Computed values

crystal; space group; case; method; remark; result
tetragonal ordered Sn₀.₀₆₂₅Ge₀.₀₆₂₅Si₀.₈₇₅; P4̄2m; -1.6% biaxial strain in the (001) plane; PET-OMat-S (machine-learned potential); -; "ΔE vs. the undeformed cell 5.252 meV atom⁻¹; half-trace of the in-plane stress tensor (compression negative) -2.498 GPa"
cinnabar HgTe; -; +1% biaxial strain in the (0001) plane; SevenNet-0 (machine-learned potential); -; "ΔE vs. the undeformed cell 0.470 meV atom⁻¹; half-trace of the in-plane stress tensor (compression negative) 0.221 GPa"
tetragonal Pb₂GaSbO₆; P4/mmm; +2% biaxial strain in the (100) plane; r2SCAN+rVV10; -; "ΔE vs. the undeformed cell 9.522 meV atom⁻¹; half-trace of the in-plane stress tensor (compression negative) 5.906 GPa"
monoclinic In₄Ga₂P₃As₃; Cm; -2.25% uniaxial strain along [001]; MACE-MPA-0 (machine-learned potential); -; "ΔE vs. the undeformed cell 3.147 meV atom⁻¹; σ (uniaxial, tension positive) -1.726 GPa"
rhombohedral Cd₂Hg₂SeTe₃; R3m; +1.5% biaxial strain in the (0001) plane; PET-MAD-S 1.6+D3(BJ) (machine-learned potential); -; "ΔE vs. the undeformed cell 3.215 meV atom⁻¹; half-trace of the in-plane stress tensor (compression negative) 1.012 GPa"
orthorhombic AgCu₄NiSn₂; Amm2; +1% biaxial strain in the (100) plane, other dimensions held; DFT (PBEsol); doubtful; ΔE vs. the undeformed cell 2.134 meV atom⁻¹
tetragonal Ta₄MoWCo₂; P4/mmm; +2.25% biaxial strain in the (110) plane; EAM (force field); -; "ΔE vs. the undeformed cell 6.107 meV atom⁻¹; half-trace of the in-plane stress tensor (compression negative) 2.850 GPa"
orthorhombic VTa₂NbO₈; Cmm2; +2% biaxial strain in the (001) plane, other dimensions held; DFT (PBEsol); doubtful; ΔE vs. the undeformed cell 13.91 meV atom⁻¹